First-principles data

compound	case	theory	remark	result
reaction Ru(C2H5)Cp(CO)2* → Ru(C2H5)Cp(CO)* + CO* on Ru(0001) precovered with 7.5 H per nm²	surface cell area 1.59 nm²	harmonic transition-state theory on optB88-vdW//rev-vdW-DF2	the same calculation in rev-vdW-DF2 missed its lab check on clean surfaces' barriers; may be too fast, as any rise to the separated fragments isn't counted	log10 of the forward rate constant in s⁻¹ (200 °C) 13.0; log10 of the forward rate constant in s⁻¹ (300 °C) 13.1; log10 of the forward rate constant in s⁻¹ (400 °C) 13.1; log10 of the reaction probability per collision from the gas (300 °C, if the layer doesn't block it) 0.0
elementary step Ta(CH3)3Cl2* + Al(CH3)2Cl* → Ta(CH3)3Cl* + Al(CH3)2Cl2* on Al-terminated Al3Ta(110)	-	harmonic transition-state theory on optB88-vdW//rev-vdW-DF2	the same calculation in rev-vdW-DF2 missed its lab check on barriers; an adsorbed state has a lower form, perhaps behind a barrier; only an estimate, as no saddle converged; further bonds break past the saddle	log10 of the forward rate constant in s⁻¹ (200 °C, per site at unit coverages) 2.6; log10 of the forward rate constant in s⁻¹ (300 °C, per site at unit coverages) 4.4; log10 of the forward rate constant in s⁻¹ (400 °C, per site at unit coverages) 5.7
dissociation of adsorbed BBr2 into adsorbed BBr and Br on Mo(321)	-	harmonic transition-state theory on rev-vdW-DF2	this method missed its lab check on barriers	log10 of the forward rate constant in s⁻¹ (200 °C) 12.2; log10 of the forward rate constant in s⁻¹ (300 °C) 12.3; log10 of the forward rate constant in s⁻¹ (400 °C) 12.3; log10 of the backward rate constant in s⁻¹ (300 °C, per site at unit coverages) -4.7
the reaction cyclo[CH(SiI)CHCHCHCH]* → cyclo[CH(Si)CHCHCHCH]* + I* on Si-terminated TaSi2(10-12)	-	harmonic transition-state theory on optB88-vdW//rev-vdW-DF2	the same calculation in rev-vdW-DF2 missed its lab check on barriers; the barrier may be too low, as DFT didn't follow the whole path	log10 of the forward rate constant in s⁻¹ (200 °C) 10.9; log10 of the forward rate constant in s⁻¹ (300 °C) 11.2; log10 of the forward rate constant in s⁻¹ (400 °C) 11.3